First-principles data

r2SCAN+rVV10 gives TlTe2 (Pnnm) a net moment of 0.00 μB per atom.